Calculated properties

SCAN gives the (010) surface plane of cerussite (PbCO3) (#62) (7.9 Å film) (remark: doubtful: it includes the strain energy of another functional's geometry) a specific surface energy of 0.43 J/m².
MACE-MPA-0+D3(BJ) (machine-learned potential) gives a neutral vacant O site (Vac_O) in beta-H2CdO2 (under +1% of biaxial strain in the (0001) plane (on the ordered crystal's own axes), 45-atom cell, from the pure elements) a formation energy of 3.93 eV.